DFT results

When the reaction Al(CH3)3I* → Al(CH3)2I* + CH3* on Mo(110) is calculated with optB88-vdW//rev-vdW-DF2 (remark: the same calculation in rev-vdW-DF2 missed its lab check; an adsorbate has partly split; a pose with a barely broken bond is lower; a reactant or product has no intact minimum; further bonds break past the saddle), the intrinsic activation energy of the surface step, from the adsorbed reactant is 0.43 eV.

We ran rev-vdW-DF2 on CH3C* → CH3* + C* on Rh(211) (remark: this method missed its lab check) and found that its intrinsic activation energy of the surface step, from the adsorbed reactant is 1.26 eV.